With binary-encounter-Bethe (BEB) theory on Hartree-Fock orbitals with an ωB97M-V threshold, we obtain for gaseous AsMe2 (name: dimethylarsenic) (remark: this method missed its lab check) a σ_max (total electron-impact ionization) of 10.2 Å².
With harmonic transition-state theory on r2SCAN+rVV10//rev-vdW-DF2, we obtain for the elementary step N₂O* → N₂* + O* on CH₂CHCH₂-covered Rh(111) with 3.0 preadsorbed CH₂CHCH₂ per nm² (1.01 nm² cell) (remark: the same calculation in rev-vdW-DF2 missed its lab check on clean surfaces' barriers; no saddle was found on the path; the slab's lower magnetic state isn't used) a log10(k_rev/s⁻¹) at 300 °C, per site at unit coverages of -9.0 and a base-10 logarithm of the reaction probability per incident gas molecule at 300 °C, if not blocked by the layer of 0.0.
Calculations on a Ga atom (neighbours O at 1.82, 1.82 and 1.88 Å; H at 1.62 Å; nearest metal Zn at 2.85 Å; 1.62 Å from the defect) at an O vacancy holding one H (charge +1; as H on metal; the missing O was bonded to 1 Ga and 3 Zn; nearest metals Ga at 1.7 Å, Zn at 2.0 Å, Zn at 2.1 Å, Zn at 2.6 Å and Zn at 3.4 Å) in a-InGaZnO (In:Ga:Zn = 1:3:6) with r2SCAN (remark: not checked against measurements; a learned potential made the glass; without the cell's charged background, about 0.2 eV higher per unit of positive charge; with the core hole its sign may differ) yield an initial-state contribution to the Ga 1s binding energy shift from the average over Ga atoms in the defect-free film of 0.23 eV and an initial-state Ga 1s core-level binding energy shift relative to the same atom in the defect-free structure of 0.44 eV.
With RPBE, we obtain for Ti diffusion along the coincidence interface between Ru (0001) and the N-terminated (111) face of TiN (matched at 16:13 surface cells, rotated by 13.9°, TiN strained by 0.3% and 0.3%) (remark: the same calculation in r2SCAN missed its lab check; an idealized interface) an energy difference between substitutional Ti and the most stable state of Ti there of 0.00 eV and an excess energy of the Ti_Ru–V_Ru defect complex over the most favorable Ti state there of 0.85 eV.
Calculations on the reaction Si-O + H2S → Si-SH + H-O of one molecule with one Si-O bond in P-doped amorphous SiO2 (PSG) with eight Si atoms for every P atom (simulation cell Si₃₂P₄O₇₄) (at one 1.61 Å bond picked as typical, with the attacked Si bonded to 4 O, and the leaving O to 2 Si at an angle of 158° to the bond, with the molecule beside it, before it reacts) with r2SCAN+rVV10 (remark: the glass is a bond-switching model) yield a Bader charge on the attacked Si atom of 3.27 e, an AIM charge on the departing oxygen atom of -1.64 e, a partial charge (Bader) on the molecule's S of 0.02 e and a Bader charge q(H) of the transferred atom of 0.02 e.
With HSE06, we obtain for a Sc–vacancy defect pair (Sc_Hf–Vac_O) in monoclinic hafnium dioxide [#14] (on the O site with 3 Hf neighbours at a mean 2.08 Å, net spin 1 μB at charge 0 and 0 μB at charge -1, in a metastable form at charge -1) (remark: the host also self-traps holes; such values missed their lab check) an emission FWHM at 0 K for hole capture in charge state -1 of 0.50 eV.
With r2SCAN on r2SCAN+rVV10 geometries, we obtain for one H2 molecule in GeSe (amorphous) (at one cell's bottleneck, in a ring of 9 Ge and 4 Se atoms, centred 1.87 Å from the nearest atom of the undisturbed glass, closest contact H to Se 2.27 Å) (remark: not checked against measurements; a learned potential made the glass) an energy barrier for permeation from the gas phase to the highest saddle point on the most favourable path through the glass of 0.83 eV and an Ea for diffusion (highest transition state on the easiest route through the glass vs. the most stable site) of 0.58 eV.
With rev-vdW-DF2//r2SCAN+rVV10, we obtain for the etch step (*O)Si(OH)3 + H2O(g) + H2O(g) → *OH + H2O(g) + Si(OH)4(g) (H2O breaking the last Si-O back bond, with a second H2O as the proton's relay; once the site has reacted with 1 H2O) on α-quartz SiO₂(0001) with a silanol number of 9.7 OH/nm² (all geminal) (1.44 nm² cell) (remark: not checked against measurements) an E_coads (both molecules before reaction, negative when bound) of -1.28 eV.
Calculations on an Al atom (in C4H10AlO; bonded to O and C, and to 2 O of the surface) of reacted AlMe2(OiPr) (split into C4H10AlO (on Cu and O) and CH3 (on O)) on bare Cu2O(111) (coverage 0.81 per nm²) with r2SCAN ΔSCF on r2SCAN+rVV10 geometries (remark: its lab check passed, but had no case like this; another termination may be more stable; the surface is metastable, as it has a lower form; includes a rearrangement of the slab; its calibration, in a metal, may not carry over; other products may be lower) yield an Al 2p3/2 binding energy (referenced to the vacuum level of the adsorbate-free surface, calibrated to one measured line) of 78.46 eV.
Calculations on an O vacancy with added H and NH2 near the interface of SiO2 on Si(001) (model 2) (0.8 Å into the Si from interface 1) with HSE06 (remark: one site in one model; this method missed its lab check) yield an isotropic HFCC (29Si) of the atom with the largest spin population, charge state +1 of -303.0 MHz.
With PBEsol, we obtain for the band of the Si-N stretch of NH2 bonded to Si (mixed with the rock of NH2 bonded to Si; one mode per cell) at the reacting site after the step N-MoCl4* + NH3 → N-MoCl3(NH2)* + HCl (earlier: MoCl5 binds at N-H and loses Cl as HCl; one surface proton had also moved) on NH₂/NH-terminated β-Si₃N₄(0001) (6.0 NH₂ nm⁻², 6.0 NH nm⁻²) (1.5 nm² cell) (remark: such values missed their lab check in r2SCAN+rVV10; the product may have lower forms) a harmonic frequency ω of 886 cm^-1.
With HSE06, we obtain for a B–Fe defect pair (B_Ga–Fe_Ga) in hexagonal gallium(III) nitride (charge 0, spin 5/2, about C1 symmetry, nucleus: Ga with 4 N at 1.95 to 1.96 Å, 3.22 Å from the atom with the most spin) (remark: the isotropic part lacks core polarization) a ⁶⁹Ga isotropic hyperfine coupling of 6.43 MHz and a b(⁶⁹Ga) (axial hf term, A∥ = a + 2b) of 0.93 MHz.
Calculations on N on C's site next to Si on C's site in C [Fd-3m] (charge 0, spin 1/2, about Cs symmetry, nucleus: C with 4 C at 1.53 to 1.54 Å, 3.72 Å from the atom with the most spin, mean of 2 alike) with r2SCAN on HSE06 geometries (remark: in a test radical the isotropic part was over 25% off the all-electron value) yield an A_iso(¹³C) of 14.3 MHz and an anisotropic ¹³C HFC A_aniso (A∥ = A_iso + 2A_aniso) of 1.29 MHz.
With PBEsol on HSE06 geometries, we obtain for Cr on Al's site in wurtzite AlN [P63mc] (charge +1, spin 1, about C3v symmetry, nucleus: Cr with 4 N at 1.86 to 1.89 Å, part of the defect and with the most spin) a ∫(ρ↑ − ρ↓) dV over the atom's Voronoi cell of 1.849 electrons.
Calculations on an adsorbed CH₃ layer on ZrAl₃(110) (D0₂₃ structure, Al-terminated) (1.47 nm² cell) with RPBE//rev-vdW-DF2 (remark: not checked against measurements; the surface itself rearranges) yield a mean energy of adsorption per adsorbed species at 6.8 nm⁻² (more negative = stronger binding, zero = unbound) of -1.58 eV and a mean energy of adsorption per adsorbed species at 10.2 nm⁻² (more negative = stronger binding, zero = unbound) of -1.28 eV.
With rev-vdW-DF2, we obtain for the reaction Mo(PhEt)2* → Mo(PhEt)* + PhEt* on Mo(111) (PhEt: ethylbenzene) (remark: this method puts whole depositions too far uphill; an adsorbate's ring lies on the surface, and has nearly left its metal) an energy of reaction with all species adsorbed separately of -3.13 eV.